Relaxed structures from a DFT study of the (10-16)[1-210] symmetric tilt grain boundary in hcp Hf

They can include metastable forms and reference structures, such as a clean host or a free molecule. Learned potentials proposed many of the starting structures, and made any amorphous part.

One form of the boundary (Hf68), relaxed in r2SCAN:
68
Lattice="3.1985 0 0 0 17.3691 0 0 0 27.767" pbc="T T T"
Hf 1.599 3.011 0.272
Hf 1.599 12.506 0.569
Hf 0 5.575 1.145
Hf 0 15.142 1.355
Hf 1.599 8.28 1.85
Hf 1.599 0.404 2.23
Hf 0 10.912 2.725
Hf 0 3.11 2.934
Hf 1.599 13.548 3.51
Hf 1.599 5.674 3.808
Hf 0 16.174 4.388
Hf 0 8.448 4.499
Hf 1.599 1.471 5.054
Hf 1.599 10.961 5.51
Hf 0 4.173 6.128
Hf 0 13.685 6.256
Hf 1.599 6.812 6.472
Hf 1.599 16.379 7.113
Hf 0 1.6 7.548
Hf 0 9.263 7.701
Hf 1.599 11.981 8.372
Hf 0 5.955 8.822
Hf 0 14.639 9.141
Hf 1.599 3.296 9.591
Hf 0 0.579 10.262
Hf 0 10.285 10.415
Hf 1.599 7.694 10.85
Hf 1.599 15.497 11.491
Hf 0 5.001 11.707
Hf 0 12.858 11.835
Hf 1.599 2.276 12.453
Hf 1.599 10.155 12.909
Hf 0 17.133 13.465
Hf 0 7.489 13.575
Hf 1.599 14.358 14.155
Hf 1.599 4.864 14.453
Hf 0 11.794 15.029
Hf 0 2.227 15.238
Hf 1.599 9.089 15.733
Hf 1.599 16.965 16.113
Hf 0 6.458 16.609
Hf 0 14.259 16.818
Hf 1.599 3.821 17.394
Hf 1.599 11.696 17.691
Hf 0 1.195 18.271
Hf 0 8.921 18.382
Hf 1.599 15.899 18.937
Hf 1.599 6.408 19.393
Hf 0 13.196 20.011
Hf 0 3.684 20.14
Hf 1.599 10.557 20.355
Hf 1.599 0.991 20.996
Hf 0 15.769 21.431
Hf 0 8.106 21.585
Hf 1.599 5.388 22.255
Hf 0 11.415 22.705
Hf 0 2.73 23.025
Hf 1.599 14.073 23.475
Hf 0 16.79 24.145
Hf 0 7.084 24.299
Hf 1.599 9.675 24.734
Hf 1.599 1.872 25.375
Hf 0 12.369 25.59
Hf 0 4.511 25.719
Hf 1.599 15.093 26.337
Hf 1.599 7.214 26.793
Hf 0 0.236 27.348
Hf 0 9.88 27.459

One form of the boundary (Hf72), relaxed in r2SCAN:
72
Lattice="3.1985 0 0 0 17.3691 0 0 0 29.3758" pbc="T T T"
Hf 0.8 8.551 0.102
Hf 2.399 1.676 0.699
Hf 2.399 11.204 0.913
Hf 0.8 4.238 1.534
Hf 0.8 13.822 1.767
Hf 2.399 6.939 2.303
Hf 2.399 16.456 2.662
Hf 0.8 9.598 3.021
Hf 0.8 1.745 3.38
Hf 2.399 12.231 3.916
Hf 2.399 4.447 4.149
Hf 0.8 14.849 4.77
Hf 0.8 7.009 4.984
Hf 2.399 0.134 5.581
Hf 2.399 9.77 5.695
Hf 0.8 2.797 6.262
Hf 0.8 12.285 6.709
Hf 2.399 5.505 7.314
Hf 2.399 15.006 7.492
Hf 0.8 8.144 7.66
Hf 0.8 0.332 8.295
Hf 2.399 2.921 8.748
Hf 2.399 10.593 8.896
Hf 0.8 13.299 9.588
Hf 2.399 7.292 10.013
Hf 2.399 15.976 10.358
Hf 0.8 4.615 10.783
Hf 2.399 1.909 11.475
Hf 2.399 11.605 11.623
Hf 0.8 9.016 12.076
Hf 0.8 16.829 12.711
Hf 2.399 6.322 12.879
Hf 2.399 14.189 13.057
Hf 0.8 3.601 13.662
Hf 0.8 11.481 14.109
Hf 2.399 1.085 14.676
Hf 2.399 8.819 14.79
Hf 0.8 15.693 15.387
Hf 0.8 6.165 15.601
Hf 2.399 13.132 16.222
Hf 2.399 3.547 16.455
Hf 0.8 10.43 16.991
Hf 0.8 0.913 17.35
Hf 2.399 7.771 17.709
Hf 2.399 15.624 18.068
Hf 0.8 5.138 18.604
Hf 0.8 12.922 18.837
Hf 2.399 2.52 19.458
Hf 2.399 10.361 19.672
Hf 0.8 17.235 20.269
Hf 0.8 7.599 20.383
Hf 2.399 14.572 20.95
Hf 2.399 5.084 21.397
Hf 0.8 11.865 22.002
Hf 0.8 2.363 22.18
Hf 2.399 9.225 22.348
Hf 2.399 17.038 22.983
Hf 0.8 14.449 23.436
Hf 0.8 6.776 23.584
Hf 2.399 4.07 24.276
Hf 0.8 10.077 24.701
Hf 0.8 1.393 25.046
Hf 2.399 12.754 25.471
Hf 0.8 15.46 26.163
Hf 0.8 5.764 26.311
Hf 2.399 8.353 26.764
Hf 2.399 0.54 27.399
Hf 0.8 11.047 27.567
Hf 0.8 3.18 27.745
Hf 2.399 13.768 28.35
Hf 2.399 5.888 28.797
Hf 0.8 16.284 29.364

One form of the boundary (Hf72), relaxed in r2SCAN:
72
Lattice="3.1985 0 0 0 17.3691 0 0 0 29.3761" pbc="T T T"
Hf 2.399 8.551 0.072
Hf 0.8 1.676 0.668
Hf 0.8 11.204 0.882
Hf 2.399 4.238 1.503
Hf 2.399 13.822 1.737
Hf 0.8 6.939 2.273
Hf 0.8 16.456 2.631
Hf 2.399 9.598 2.99
Hf 2.399 1.745 3.349
Hf 0.8 12.231 3.885
Hf 0.8 4.447 4.119
Hf 2.399 14.849 4.74
Hf 2.399 7.009 4.954
Hf 0.8 0.134 5.55
Hf 0.8 9.77 5.664
Hf 2.399 2.797 6.231
Hf 2.399 12.285 6.678
Hf 0.8 5.504 7.284
Hf 0.8 15.006 7.461
Hf 2.399 8.144 7.63
Hf 2.399 0.331 8.263
Hf 0.8 2.92 8.717
Hf 0.8 10.594 8.865
Hf 2.399 13.3 9.558
Hf 0.8 7.293 9.982
Hf 0.8 15.977 10.327
Hf 2.399 4.615 10.751
Hf 0.8 1.909 11.445
Hf 0.8 11.605 11.593
Hf 2.399 9.016 12.046
Hf 2.399 16.829 12.68
Hf 0.8 6.322 12.848
Hf 0.8 14.189 13.026
Hf 2.399 3.601 13.632
Hf 2.399 11.481 14.078
Hf 0.8 1.085 14.645
Hf 0.8 8.819 14.76
Hf 2.399 15.693 15.356
Hf 2.399 6.165 15.57
Hf 0.8 13.132 16.191
Hf 0.8 3.547 16.425
Hf 2.399 10.43 16.961
Hf 2.399 0.913 17.319
Hf 0.8 7.771 17.678
Hf 0.8 15.624 18.037
Hf 2.399 5.138 18.573
Hf 2.399 12.922 18.807
Hf 0.8 2.52 19.428
Hf 0.8 10.361 19.642
Hf 2.399 17.235 20.238
Hf 2.399 7.599 20.352
Hf 0.8 14.572 20.919
Hf 0.8 5.084 21.366
Hf 2.399 11.865 21.972
Hf 2.399 2.363 22.149
Hf 0.8 9.225 22.318
Hf 0.8 17.038 22.951
Hf 2.399 14.449 23.405
Hf 2.399 6.775 23.553
Hf 0.8 4.069 24.246
Hf 2.399 10.076 24.67
Hf 2.399 1.392 25.016
Hf 0.8 12.754 25.44
Hf 2.399 15.46 26.133
Hf 2.399 5.764 26.281
Hf 0.8 8.353 26.734
Hf 0.8 0.54 27.368
Hf 2.399 11.048 27.536
Hf 2.399 3.18 27.714
Hf 0.8 13.768 28.32
Hf 0.8 5.888 28.766
Hf 2.399 16.284 29.333

One form of the boundary (Hf72), relaxed in r2SCAN:
72
Lattice="3.1985 0 0 0 17.3691 0 0 0 29.1244" pbc="T T T"
Hf 1.599 11.487 0.189
Hf 0 4.556 0.535
Hf 0 14.099 1.073
Hf 1.599 7.254 1.284
Hf 0 9.823 2.198
Hf 1.599 16.851 2.15
Hf 0 2.164 2.561
Hf 1.599 4.828 3.079
Hf 1.599 12.374 3.189
Hf 0 7.416 4.003
Hf 0 14.849 3.997
Hf 1.599 9.983 5.004
Hf 0 0.194 5.059
Hf 1.599 2.708 5.268
Hf 1.599 5.684 6.211
Hf 0 12.604 6.162
Hf 1.599 15.332 6.631
Hf 0 8.226 6.869
Hf 1.599 0.868 7.778
Hf 0 3.464 7.847
Hf 1.599 10.59 7.979
Hf 0 6.363 9.025
Hf 1.599 13.443 9.032
Hf 0 16.056 9.288
Hf 1.599 4.211 10.298
Hf 0 1.586 10.538
Hf 0 11.298 10.456
Hf 1.599 8.6 10.795
Hf 1.599 16.625 11.813
Hf 0 13.918 11.987
Hf 0 6.109 12.065
Hf 1.599 3.259 12.968
Hf 1.599 11.167 12.963
Hf 0 8.56 13.675
Hf 0 0.743 14.005
Hf 1.599 15.418 14.456
Hf 1.599 5.882 14.752
Hf 0 12.813 15.097
Hf 0 3.27 15.635
Hf 1.599 10.115 15.847
Hf 1.599 0.518 16.712
Hf 0 7.546 16.761
Hf 0 15.205 17.123
Hf 1.599 12.541 17.641
Hf 1.599 4.995 17.751
Hf 0 2.52 18.559
Hf 0 9.954 18.566
Hf 1.599 7.386 19.566
Hf 0 17.175 19.621
Hf 1.599 14.662 19.83
Hf 0 4.765 20.724
Hf 1.599 11.686 20.773
Hf 1.599 2.038 21.194
Hf 0 9.143 21.432
Hf 1.599 16.501 22.34
Hf 0 13.905 22.409
Hf 1.599 6.779 22.542
Hf 1.599 3.927 23.594
Hf 0 11.006 23.587
Hf 0 1.313 23.851
Hf 1.599 13.159 24.861
Hf 0 6.072 25.018
Hf 0 15.783 25.1
Hf 1.599 8.769 25.358
Hf 1.599 0.744 26.375
Hf 0 3.451 26.549
Hf 0 11.26 26.628
Hf 1.599 6.202 27.525
Hf 1.599 14.11 27.53
Hf 0 8.809 28.237
Hf 0 16.626 28.568
Hf 1.599 1.952 29.018

The cleaved cell (Hf68, net moment 0.1 μB), relaxed in r2SCAN:
68
Lattice="3.1985 0 0 0 17.3691 0 0 0 40.767" pbc="T T F"
Hf 0.003 10.182 7.032
Hf 0.003 0.823 7.369
Hf 1.602 7.7 7.694
Hf 1.602 15.612 8.017
Hf 0.003 4.905 8.537
Hf 0.003 12.783 8.729
Hf 1.602 2.317 9.411
Hf 1.602 10.158 9.535
Hf 0.003 17.018 10.147
Hf 0.003 7.423 10.23
Hf 1.602 14.356 10.772
Hf 1.602 4.813 11.15
Hf 0.003 11.774 11.709
Hf 0.003 2.195 12.104
Hf 1.602 9.082 12.44
Hf 1.602 16.923 12.852
Hf 0.003 6.441 13.362
Hf 0.003 14.239 13.524
Hf 1.602 3.82 14.176
Hf 1.602 11.67 14.384
Hf 0.003 1.154 15.029
Hf 0.003 8.907 15.046
Hf 1.602 15.845 15.652
Hf 1.602 6.395 16.108
Hf 0.003 13.16 16.712
Hf 0.003 3.662 16.903
Hf 1.602 10.522 17.059
Hf 1.602 0.95 17.783
Hf 0.003 15.721 18.148
Hf 0.003 8.104 18.337
Hf 1.602 5.399 18.954
Hf 0.003 11.363 19.411
Hf 0.003 2.76 19.771
Hf 1.602 14.03 20.183
Hf 0.003 16.761 20.845
Hf 0.003 7.03 21.042
Hf 1.602 9.624 21.463
Hf 1.602 1.842 22.104
Hf 0.003 12.318 22.287
Hf 0.003 4.461 22.5
Hf 1.602 15.054 23.032
Hf 1.602 7.166 23.53
Hf 0.003 0.205 24.043
Hf 0.003 9.825 24.187
Hf 1.602 2.964 24.811
Hf 1.602 12.46 25.018
Hf 0.003 5.523 25.681
Hf 0.003 15.109 25.801
Hf 1.602 8.217 26.394
Hf 1.602 0.399 26.716
Hf 0.003 10.867 27.161
Hf 0.003 3.05 27.487
Hf 1.602 13.502 27.912
Hf 1.602 5.703 28.291
Hf 0.003 16.14 28.752
Hf 0.003 8.384 29.043
Hf 1.602 1.402 29.696
Hf 1.602 10.974 29.951
Hf 0.003 4.032 30.55
Hf 0.003 13.619 30.654
Hf 1.602 6.776 31.233
Hf 1.602 16.286 31.448
Hf 0.003 9.396 31.989
Hf 0.003 1.534 32.294
Hf 1.602 12.167 32.752
Hf 1.602 4.332 33.083
Hf 0.003 14.733 33.451
Hf 0.003 6.816 33.734

The cleaved cell (Hf68, net moment 5.3 μB), relaxed in r2SCAN:
68
Lattice="3.1985 0 0 0 17.3691 0 0 0 40.767" pbc="T T F"
Hf 0.012 6.119 6.565
Hf 1.612 3.578 7.244
Hf 0.012 10.061 7.784
Hf 0.012 0.812 8.016
Hf 1.611 7.632 8.592
Hf 1.611 15.489 8.753
Hf 0.013 4.964 9.372
Hf 0.012 12.762 9.504
Hf 1.612 2.349 10.04
Hf 1.611 10.159 10.328
Hf 0.012 17.04 10.806
Hf 0.012 7.496 11.257
Hf 1.611 14.366 11.551
Hf 1.612 4.855 12.083
Hf 0.012 11.794 12.489
Hf 0.012 2.212 12.828
Hf 1.611 9.135 13.283
Hf 1.612 16.937 13.564
Hf 0.014 6.464 14.198
Hf 0.012 14.266 14.299
Hf 1.612 3.807 14.963
Hf 1.612 11.708 15.184
Hf 0.012 1.157 15.754
Hf 0.01 8.932 15.932
Hf 1.611 15.872 16.421
Hf 1.617 6.406 16.95
Hf 0.015 13.193 17.509
Hf 0.013 3.673 17.687
Hf 1.606 10.564 17.875
Hf 1.611 0.978 18.481
Hf 0.011 15.766 18.926
Hf 0.031 8.114 19.13
Hf 1.61 5.382 19.806
Hf 3.193 11.395 20.227
Hf 0.011 2.71 20.54
Hf 1.594 14.067 20.961
Hf 3.174 16.799 21.637
Hf 3.194 7.081 21.841
Hf 1.594 9.663 22.285
Hf 1.598 1.879 22.892
Hf 3.192 12.358 23.08
Hf 3.19 4.508 23.258
Hf 1.587 15.091 23.816
Hf 1.594 7.187 24.346
Hf 3.195 0.248 24.835
Hf 3.193 9.842 25.013
Hf 1.593 3.024 25.583
Hf 1.593 12.491 25.804
Hf 3.193 5.582 26.468
Hf 3.19 15.149 26.569
Hf 1.593 8.253 27.203
Hf 1.594 0.45 27.484
Hf 3.192 10.896 27.939
Hf 3.193 3.109 28.278
Hf 1.593 13.539 28.684
Hf 1.594 5.681 29.216
Hf 3.193 16.18 29.51
Hf 3.193 8.356 29.961
Hf 1.593 1.475 30.439
Hf 1.593 11.033 30.727
Hf 3.193 4.077 31.263
Hf 3.192 13.649 31.395
Hf 1.593 6.804 32.014
Hf 1.593 16.317 32.175
Hf 3.192 9.497 32.751
Hf 3.193 1.377 32.983
Hf 1.593 12.262 33.523
Hf 3.192 14.804 34.202
